Calculated properties

Task: estimate the HSE06 result for L12 Fe3Ge (+1.6% (001) biaxial strain) (remark: without LO-TO splitting).
Answer: ω_max(Γ) 294 cm-1

Q: What does r2SCAN give for Nb3W2Mo2 (space group R-3m)?
A: The DOS within ~0.2 eV of EF is 0.513 states/eV per atom.

Task: estimate the MACE-MPA-0 (machine-learned potential) result for InAl4NAs4 (space group Imm2).
Answer: average volume per atom 21.1 Å3/atom

Task: estimate the r2SCAN result for ZrAgZn2 (space group P4/mmm).
Answer: DOS within ~0.2 eV of EF 0.663 states/eV per atom, isotropically averaged Drude plasma energy 4.467 eV, free-carrier plasma energy in the ab plane 3.810 eV, c-axis unscreened plasma energy 5.553 eV, ρ0λ averaged over transport directions 11.90 10⁻¹⁶ Ω m² and ρλ figure of merit for basal-plane transport 15.31 10⁻¹⁶ Ω m²

Q: What does r2SCAN give for Ca3CdRu2Zn6 (space group R3m)?
A: The DOS within ~0.4 eV of EF is 0.401 states/eV per atom, the highest Gamma-point phonon wavenumber of the calculated cell is 233.6 cm-1 and the energy of mixing ΔE_mix (reference states: Ca2RuZn3 and Cd2RuZn3, both in space group R-3m) is -31.41 meV per atom.

Task: estimate the HSEsol+SOC result for WPt2Ni (space group Pmmm).
Answer: average volume per atom 13.7 Å3/atom

Q: What does PBEsol give for ZnInAl (space group P4/nmm)?
A: The B0 is 62 GPa.

Q: What does SCAN give for LiTaIrAl (space group F-43m)?
A: The average volume per atom is 14.1 Å3/atom.